Relaxed structures from a DFT study of Cu on In's site at the In core of the Lomer edge dislocation in InP (F-43m)

They can include metastable forms and reference structures, such as a clean host or a free molecule. Learned potentials proposed many of the starting structures, and made any amorphous part.

The defect in the dipole's cell (CuIn279P280, charge -1, net moment 0.8 μB), relaxed in r2SCAN:
560
Lattice="20.6708 -20.9767 -2.0937 20.6722 20.9767 2.0832 0 0 16.707" pbc="T T T"
In 20.707 -18.764 -0.006
P 22.863 -17.258 -0.007
P 18.737 -17.205 -0.005
In 21.267 -12.773 -0.007
In 25.398 -12.807 -0.009
In 17.211 -12.654 -0.004
In 13.13 -12.453 -0.003
P 23.349 -11.261 -0.007
P 27.552 -11.349 -0.008
P 19.282 -11.203 -0.005
P 11.021 -11.1 -0.002
P 15.234 -11.106 0
In 8.935 -6.93 0.008
In 13.087 -6.929 0.001
In 17.186 -6.835 -0.003
In 21.199 -6.739 -0.006
In 25.359 -6.733 -0.007
In 29.587 -6.653 -0.008
In 33.802 -6.652 -0.009
P 11.013 -5.559 0.014
P 6.942 -5.42 -0.014
P 15.102 -5.439 0.006
P 19.118 -5.226 -0.005
P 23.232 -5.222 -0.006
P 27.414 -5.174 -0.007
P 35.972 -5.173 -0.01
P 31.693 -5.066 -0.008
In 9.589 -1.255 -0.043
In 1.575 -0.763 -0.002
In 5.718 -0.85 -0.009
In 16.305 -0.841 0.003
In 20.467 -0.761 -0.003
In 24.681 -0.732 -0.005
In 38.706 -0.732 -0.011
In 28.956 -0.648 -0.008
In 34.431 -0.649 -0.009
In 12.321 -1.148 0.061
P 20.234 -20.207 2.083
In 23.126 -15.785 2.082
In 19.01 -15.743 2.084
P 25.281 -14.312 2.082
P 21.115 -14.246 2.083
P 17.119 -14.086 2.085
In 19.295 -9.756 2.083
In 23.366 -9.759 2.082
In 27.549 -9.799 2.08
In 11.019 -9.698 2.087
In 15.218 -9.701 2.087
P 8.917 -8.336 2.093
P 13.122 -8.331 2.09
P 17.268 -8.254 2.086
P 25.451 -8.254 2.081
P 21.311 -8.219 2.082
P 29.618 -8.209 2.08
In 11.011 -4.127 2.086
In 7.057 -4.02 2.085
In 14.972 -4.009 2.09
In 18.893 -3.762 2.085
In 23.013 -3.736 2.083
In 27.264 -3.658 2.082
In 36.124 -3.658 2.079
In 31.695 -3.511 2.08
P 9.064 -2.578 2.08
P 12.961 -2.575 2.083
P 5.253 -2.28 2.085
P 16.782 -2.276 2.086
P 20.874 -2.217 2.083
P 25.041 -2.204 2.083
P 38.344 -2.204 2.078
P 29.361 -2.111 2.081
P 34.025 -2.111 2.08
In 8.498 1.999 2.08
In 13.528 2.022 2.091
In 4.215 2.181 2.086
In 17.824 2.187 2.085
In 22.007 2.217 2.084
In 26.092 2.254 2.082
In 37.294 2.252 2.078
In 29.915 2.756 2.082
In 33.47 2.753 2.079
P 11.021 3.212 2.085
P 6.46 3.612 2.086
P 15.579 3.615 2.085
P 19.849 3.719 2.084
P 23.977 3.774 2.083
P 27.807 4.07 2.082
P 35.578 4.068 2.079
P 31.693 4.469 2.081
In 8.944 8.011 2.085
In 13.101 8.018 2.086
In 17.316 8.174 2.082
In 21.45 8.21 2.082
In 25.504 8.328 2.082
In 29.582 8.525 2.082
P 11.021 9.608 2.086
P 15.164 9.631 2.085
P 19.365 9.717 2.082
P 23.433 9.778 2.08
P 27.481 9.875 2.083
In 17.361 14.249 2.083
In 21.521 14.243 2.081
In 25.536 14.157 2.074
P 19.485 15.757 2.082
P 23.597 15.756 2.076
In 20.708 -18.764 4.172
P 22.863 -17.258 4.17
P 18.737 -17.205 4.172
In 21.267 -12.773 4.173
In 25.398 -12.807 4.172
In 17.211 -12.653 4.173
In 13.131 -12.455 4.174
P 23.349 -11.26 4.171
P 27.552 -11.349 4.169
P 19.282 -11.203 4.172
P 11.022 -11.102 4.175
P 15.233 -11.106 4.174
In 8.945 -6.919 4.174
In 13.086 -6.918 4.174
In 17.183 -6.83 4.173
In 21.2 -6.74 4.171
In 25.359 -6.733 4.17
In 29.587 -6.654 4.169
In 33.8 -6.652 4.168
P 11.016 -5.537 4.175
P 6.928 -5.438 4.173
P 15.103 -5.432 4.175
P 19.121 -5.227 4.172
P 23.234 -5.223 4.171
P 27.415 -5.174 4.17
P 35.969 -5.173 4.167
P 31.692 -5.066 4.169
In 9.641 -1.227 4.173
In 12.38 -1.227 4.174
In 5.719 -0.85 4.175
In 1.571 -0.765 4.176
In 16.309 -0.837 4.172
In 20.47 -0.762 4.172
In 24.683 -0.732 4.171
In 38.703 -0.733 4.167
In 28.957 -0.648 4.169
In 34.43 -0.649 4.168
P 7.93 0.616 4.173
P 14.097 0.618 4.173
P 3.754 0.739 4.176
P 18.283 0.74 4.172
P 22.478 0.771 4.172
P 26.69 0.836 4.171
P 36.695 0.836 4.167
P 30.575 1.375 4.17
P 32.809 1.374 4.168
In 11.021 4.807 4.173
In 6.654 5.103 4.175
In 15.386 5.112 4.173
In 19.588 5.196 4.173
In 23.704 5.238 4.171
In 27.694 5.504 4.171
In 35.691 5.501 4.167
In 31.693 5.822 4.169
P 8.92 6.445 4.174
P 13.122 6.449 4.173
P 17.433 6.667 4.173
P 21.599 6.734 4.172
P 25.594 6.894 4.171
P 29.587 7.133 4.17
P 33.799 7.131 4.169
In 11.022 11.172 4.174
In 15.169 11.183 4.173
In 19.35 11.221 4.171
In 23.421 11.227 4.169
In 27.489 11.277 4.172
P 17.265 12.726 4.172
P 25.446 12.729 4.164
P 13.096 12.768 4.173
P 21.402 12.76 4.169
In 19.703 17.242 4.172
In 23.819 17.212 4.17
P 21.838 18.759 4.17
P 20.236 -20.207 6.26
In 23.13 -15.789 6.262
In 19.012 -15.744 6.261
P 25.285 -14.317 6.26
P 21.118 -14.248 6.261
P 17.12 -14.087 6.261
In 19.295 -9.755 6.26
In 23.365 -9.758 6.26
In 27.549 -9.8 6.258
In 11.019 -9.697 6.262
In 15.218 -9.7 6.26
P 8.917 -8.335 6.256
P 13.122 -8.331 6.259
P 17.268 -8.254 6.26
P 25.451 -8.254 6.259
P 21.311 -8.218 6.26
P 29.618 -8.209 6.257
In 11.011 -4.127 6.262
In 7.058 -4.02 6.261
In 14.972 -4.009 6.261
In 18.893 -3.762 6.259
In 23.013 -3.736 6.259
In 27.264 -3.658 6.258
In 36.124 -3.658 6.256
In 31.695 -3.511 6.257
P 9.064 -2.578 6.267
P 12.962 -2.575 6.265
P 5.253 -2.28 6.265
P 16.783 -2.276 6.258
P 20.874 -2.218 6.26
P 25.041 -2.204 6.26
P 38.344 -2.204 6.255
P 29.361 -2.111 6.258
P 34.025 -2.111 6.257
In 8.498 1.999 6.266
In 13.529 2.022 6.254
In 4.214 2.181 6.266
In 17.825 2.188 6.259
In 22.007 2.217 6.26
In 26.092 2.255 6.259
In 37.294 2.252 6.256
In 29.915 2.755 6.259
In 33.47 2.753 6.256
P 11.021 3.212 6.262
P 6.46 3.612 6.263
P 15.58 3.616 6.26
P 19.849 3.72 6.261
P 23.977 3.774 6.26
P 27.807 4.07 6.259
P 35.578 4.068 6.256
P 31.693 4.469 6.258
In 8.944 8.011 6.262
In 13.101 8.018 6.26
In 17.316 8.174 6.264
In 21.45 8.211 6.26
In 25.501 8.326 6.26
In 29.581 8.525 6.258
P 11.021 9.608 6.262
P 15.164 9.632 6.261
P 19.365 9.718 6.262
P 23.433 9.781 6.26
P 27.478 9.872 6.259
In 25.523 14.143 6.259
In 17.357 14.247 6.261
In 21.512 14.237 6.26
P 23.588 15.748 6.259
P 19.479 15.755 6.261
In 20.713 -18.764 8.349
P 22.871 -17.265 8.35
P 18.74 -17.207 8.35
In 21.267 -12.772 8.348
In 25.398 -12.807 8.347
In 17.211 -12.653 8.348
P 27.553 -11.35 8.346
P 23.349 -11.26 8.348
P 19.282 -11.202 8.349
P 15.233 -11.105 8.347
In 8.936 -6.93 8.341
In 13.087 -6.929 8.348
In 17.187 -6.835 8.35
In 21.199 -6.739 8.349
In 25.359 -6.733 8.347
In 29.587 -6.653 8.346
In 33.802 -6.652 8.346
P 11.013 -5.558 8.335
P 15.103 -5.439 8.344
P 19.119 -5.225 8.349
P 23.233 -5.222 8.348
P 27.415 -5.174 8.347
P 35.972 -5.172 8.345
P 31.693 -5.066 8.346
In 12.324 -1.151 8.289
In 16.306 -0.842 8.341
In 20.468 -0.761 8.346
In 24.682 -0.732 8.348
In 38.706 -0.732 8.344
In 28.956 -0.648 8.346
In 34.431 -0.649 8.346
P 14.101 0.626 8.346
P 18.277 0.739 8.348
P 22.475 0.771 8.348
P 26.689 0.836 8.348
P 36.696 0.835 8.345
P 30.575 1.375 8.347
P 32.809 1.373 8.345
In 11.024 4.816 8.345
In 19.587 5.197 8.349
In 23.703 5.237 8.348
In 27.694 5.504 8.348
In 35.692 5.5 8.345
In 31.693 5.822 8.346
P 8.92 6.446 8.35
P 13.124 6.453 8.348
P 21.598 6.734 8.349
P 25.594 6.893 8.349
P 29.587 7.133 8.347
P 33.799 7.131 8.346
In 27.489 11.277 8.345
In 19.703 17.242 8.349
In 23.819 17.212 8.348
P 21.838 18.759 8.349
In 13.13 -12.453 8.35
P 11.021 -11.1 8.351
P 6.944 -5.418 8.362
In 9.592 -1.256 8.39
In 1.575 -0.764 8.355
In 5.719 -0.85 8.359
P 7.921 0.622 8.354
P 3.755 0.741 8.354
In 6.659 5.093 8.36
In 15.38 5.103 8.354
P 17.428 6.661 8.353
In 11.022 11.172 8.35
In 15.168 11.183 8.35
In 19.351 11.223 8.351
In 23.421 11.228 8.351
P 17.265 12.726 8.351
P 25.446 12.73 8.355
P 13.096 12.768 8.351
P 21.403 12.761 8.351
P 12.914 -2.643 10.326
P 20.263 -20.215 10.436
In 23.129 -15.787 10.435
In 19.011 -15.742 10.437
P 25.284 -14.314 10.435
P 21.117 -14.247 10.436
P 17.119 -14.085 10.437
In 19.296 -9.756 10.438
In 23.366 -9.758 10.436
In 27.55 -9.8 10.434
In 11.016 -9.697 10.439
In 15.221 -9.706 10.436
P 8.918 -8.329 10.437
P 13.124 -8.338 10.433
P 17.268 -8.255 10.439
P 25.451 -8.254 10.435
P 21.311 -8.218 10.437
P 29.618 -8.21 10.434
In 10.944 -4.19 10.444
In 7.136 -3.967 10.434
In 14.986 -4.034 10.434
In 18.886 -3.762 10.437
In 23.008 -3.736 10.436
In 27.262 -3.658 10.435
In 36.131 -3.656 10.434
In 31.696 -3.51 10.434
P 16.767 -2.273 10.438
P 20.866 -2.216 10.436
P 25.036 -2.204 10.437
P 38.354 -2.204 10.433
P 29.36 -2.111 10.435
P 34.029 -2.111 10.434
In 13.481 2.028 10.413
In 4.228 2.178 10.449
In 17.812 2.192 10.428
In 22.002 2.217 10.436
In 26.09 2.255 10.436
In 37.297 2.252 10.433
In 29.915 2.755 10.436
In 33.47 2.753 10.433
P 11.019 3.227 10.429
P 6.475 3.599 10.446
P 15.557 3.6 10.445
P 19.842 3.718 10.438
P 23.973 3.773 10.437
P 27.807 4.069 10.436
P 35.579 4.067 10.433
P 31.693 4.469 10.434
In 8.945 8.009 10.44
In 13.101 8.019 10.437
In 17.316 8.175 10.439
In 21.45 8.21 10.438
In 25.504 8.328 10.437
In 29.582 8.526 10.434
P 11.021 9.609 10.439
P 15.164 9.632 10.439
P 19.365 9.718 10.439
P 23.433 9.779 10.44
P 27.481 9.875 10.435
In 17.361 14.249 10.439
In 21.521 14.244 10.44
In 25.538 14.158 10.444
P 19.485 15.757 10.44
P 23.597 15.756 10.442
P 9.141 -2.51 10.548
P 5.289 -2.266 10.459
In 8.504 1.96 10.481
In 20.713 -18.764 12.523
P 22.871 -17.264 12.521
P 18.74 -17.207 12.524
In 21.267 -12.773 12.525
In 25.398 -12.807 12.523
In 17.21 -12.653 12.526
In 13.13 -12.453 12.527
P 27.553 -11.351 12.522
P 23.349 -11.26 12.524
P 19.282 -11.203 12.526
P 11.021 -11.1 12.528
P 15.233 -11.104 12.527
In 8.925 -6.926 12.529
In 13.099 -6.95 12.528
In 17.188 -6.833 12.527
In 21.199 -6.74 12.525
In 25.359 -6.733 12.524
In 29.587 -6.653 12.522
In 33.803 -6.651 12.522
P 11.026 -5.581 12.529
P 6.949 -5.397 12.527
P 15.099 -5.438 12.529
P 19.119 -5.224 12.526
P 23.232 -5.222 12.524
P 27.414 -5.173 12.524
P 35.974 -5.172 12.521
P 31.694 -5.066 12.522
Cu 9.093 -1.528 12.528
In 12.726 -1.548 12.528
In 1.618 -0.76 12.53
In 5.874 -0.807 12.528
In 16.309 -0.83 12.526
In 20.459 -0.765 12.525
In 24.676 -0.732 12.525
In 38.721 -0.731 12.52
In 28.955 -0.648 12.523
In 34.436 -0.648 12.522
P 8.197 0.486 12.527
P 13.992 0.61 12.526
P 3.828 0.714 12.529
P 18.264 0.753 12.525
P 22.465 0.771 12.525
P 26.684 0.836 12.524
P 36.706 0.833 12.521
P 30.576 1.374 12.524
P 32.81 1.373 12.521
In 11.029 4.812 12.527
In 6.655 5.095 12.528
In 15.379 5.109 12.526
In 19.585 5.195 12.526
In 23.704 5.238 12.525
In 27.694 5.504 12.524
In 35.692 5.501 12.521
In 31.693 5.822 12.522
P 8.922 6.442 12.527
P 13.124 6.455 12.527
P 17.429 6.663 12.527
P 21.597 6.731 12.525
P 25.595 6.894 12.525
P 29.588 7.133 12.523
P 33.799 7.132 12.522
In 11.023 11.172 12.527
In 15.169 11.184 12.527
In 19.353 11.224 12.527
In 23.425 11.231 12.527
In 27.493 11.28 12.523
P 17.267 12.727 12.527
P 25.45 12.733 12.53
P 13.097 12.769 12.528
P 21.405 12.762 12.527
In 19.719 17.247 12.527
In 23.855 17.227 12.529
P 21.86 18.76 12.528
P 9.138 -2.511 14.509
P 20.236 -20.207 14.612
In 23.13 -15.789 14.609
In 19.011 -15.743 14.613
P 25.285 -14.317 14.61
P 21.118 -14.249 14.612
P 17.12 -14.086 14.614
In 19.296 -9.756 14.613
In 23.366 -9.758 14.612
In 27.55 -9.8 14.61
In 11.016 -9.697 14.617
In 15.222 -9.707 14.618
P 8.918 -8.33 14.62
P 13.124 -8.339 14.623
P 17.268 -8.255 14.615
P 25.451 -8.254 14.612
P 21.311 -8.218 14.613
P 29.618 -8.209 14.611
In 10.943 -4.189 14.613
In 7.135 -3.969 14.621
In 14.985 -4.033 14.623
In 18.886 -3.762 14.614
In 23.008 -3.736 14.613
In 27.262 -3.658 14.612
In 36.13 -3.656 14.609
In 31.696 -3.51 14.61
P 5.289 -2.265 14.598
P 16.766 -2.273 14.613
P 20.865 -2.216 14.614
P 25.036 -2.204 14.613
P 38.354 -2.204 14.608
P 29.359 -2.111 14.611
P 34.029 -2.111 14.61
In 8.506 1.961 14.573
In 13.481 2.028 14.639
In 4.228 2.179 14.61
In 17.812 2.192 14.623
In 22.002 2.217 14.615
In 26.09 2.255 14.613
In 37.297 2.253 14.609
In 29.915 2.755 14.612
In 33.47 2.753 14.609
P 11.02 3.228 14.624
P 6.476 3.598 14.611
P 15.557 3.6 14.607
P 19.842 3.717 14.614
P 23.974 3.773 14.613
P 27.807 4.069 14.612
P 35.579 4.067 14.609
P 31.693 4.469 14.611
In 8.945 8.009 14.615
In 13.101 8.019 14.617
In 17.317 8.175 14.614
In 21.45 8.21 14.613
In 25.505 8.329 14.613
In 29.582 8.525 14.612
P 11.021 9.608 14.616
P 15.164 9.632 14.616
P 19.366 9.718 14.614
P 23.434 9.778 14.613
P 27.482 9.876 14.612
In 17.364 14.25 14.615
In 21.527 14.246 14.614
In 25.552 14.17 14.612
P 19.488 15.758 14.614
P 23.603 15.758 14.613
P 12.912 -2.641 14.731
P 7.92 0.623 16.697
P 14.1 0.627 16.706
P 3.754 0.742 16.704
P 18.277 0.739 16.703
P 22.475 0.771 16.702
P 26.688 0.836 16.701
P 36.696 0.835 16.697
P 30.575 1.375 16.701
P 32.809 1.373 16.698
In 11.024 4.817 16.708
In 6.659 5.093 16.697
In 15.38 5.103 16.698
In 19.587 5.196 16.703
In 23.704 5.238 16.701
In 27.695 5.504 16.701
In 35.692 5.501 16.697
In 31.693 5.822 16.699
P 8.92 6.446 16.705
P 13.124 6.452 16.705
P 17.428 6.661 16.7
P 21.598 6.732 16.701
P 25.595 6.894 16.701
P 29.588 7.133 16.7
P 33.799 7.132 16.699
In 11.023 11.172 16.704
In 15.169 11.184 16.704
In 19.353 11.224 16.702
In 23.425 11.23 16.699
In 27.493 11.279 16.702
P 17.267 12.726 16.703
P 25.45 12.732 16.694
P 13.097 12.768 16.704
P 21.405 12.762 16.7
In 19.719 17.247 16.701
In 23.855 17.228 16.697
P 21.859 18.76 16.698
